| formula | case | functional | remark | net growth per cycle (GPC) of Cu at 300 °C [atoms/nm²] |
|---|---|---|---|---|
| thermal, non-plasma ALD of copper films on Cu(111) from Cu(dmap)2 and HCHO in sequence | doses: 10 Pa for 2 s then 100 Pa for 10 s, with 5 s purges, dmap: 1-dimethylamino-2-propoxide | a mean-field microkinetic model on r2SCAN+rVV10//rev-vdW-DF2 (worse than guessing on published processes) | this model missed its lab check; deposition by the precursor itself is probably false at low temperatures; the precursor already loosens a ligand as it lands; the model has no sink for the precursor's carbon, so any that stays limits growth; unlimited, CVD-like growth from an endless supply of gas | 82000 |